Computed values

r2SCAN+rVV10 predicts that a full inhibitor layer of butyl(dimethylamino)dimethylsilane (bound by SiMe2(nBu)(NMe2) → SiC8H20N* + ½ H2) on Mo (110), bare (surface cell area 1.54 nm², 2.0 molecules nm⁻²) has a mean length of the C-Mo bonds to the surface of 2.37 Å, a mean length of the N-Mo bonds to the surface of 2.41 Å, a mean Bader charge of a molecule's largest adsorbed fragment of -0.70 e and a change in the cell's dipole moment from the uninhibited surface (positive if its positive end points outward) of 1.65 e Å.